Calculated properties

At the DFT-r2SCAN level, a (021) slab of Nb2Mg2O7 [C2/m] (terminated by O over O) shows a surface energy per unit area of 0.7 J/m².

At the r2SCAN with HSE06 band edges level, the point defect V_{As} in SrZn2As2O8 [P21/c] (Wyckoff 4e, x = 0.45, y = 0.7, z = 0.06) shows a number of unpaired electrons per defect of charge +3 of 0.00, a number of unpaired electrons per defect of charge +2 of 1, a number of unpaired electrons per defect of charge +1 of 0.00, a number of unpaired electrons per defect of charge 0 of 1, a number of unpaired electrons per defect of charge -1 of 0.00 and a number of unpaired electrons per defect of charge -2 of 1.